At the r2SCAN+rVV10 level, the ligand transfer F* + AlH(CH3)2 → H* + AlF(CH3)2, which hands H to a top Zr atom (originally bonded to 6 F) on beta-ZrF4 (-111) (1.80 nm² supercell) shows a H-Zr separation at the saddle point (bond formed in the reaction) of 1.86 angstrom, an Al-F separation at the saddle point (bond formed in the reaction) of 1.82 angstrom, a r(Al-H) at the TS, bond broken of 2.36 angstrom, a r(F-Zr) at the TS, bond broken of 2.12 angstrom and a ν_imag of the transition state (lower bound) of 66 cm⁻¹.